Computed values

At the r2SCAN level, the orthorhombic VNiPt (151) surface (space group Cmcm) shows a work function of 4.64 eV.

According to r2SCAN, cubic LiFe7Co16Sn7P (space group F-43m) has a mean linear thermal expansion at 300 K in the full quasi-harmonic approximation by r2SCAN of 11.0 10⁻⁶/K and a share of the positive part of the expansion at 300 K that modes with a negative Grüneisen parameter cancel, by r2SCAN of 0.00 %.